When Bi substituting for Pb in Li2PbHfSe4 [Pmm2] (1 in 4) is calculated with LDA, the computed widest gap near the Fermi level is 0.523 eV and the computed gap between filled and empty levels is 0.000 eV.
We ran PBEsol on pyrite FeS2 [Pa-3] and found that its computed widest gap near the Fermi level is 0.268 eV and its computed gap between filled and empty levels is 0.268 eV.
We ran HSE06@PBE on a neutral Nb-on-Ta antisite in Li2TaNbO6 [R3] (40-atom cell) and found that its computed widest gap near the Fermi level is 5.506 eV and its computed gap between filled and empty levels is 5.506 eV.
We ran LDA on MoWO$_{6}$ [Pmn2$_{1}$] and found that its computed widest gap near the Fermi level is 1.090 eV and its computed gap between filled and empty levels is 1.090 eV.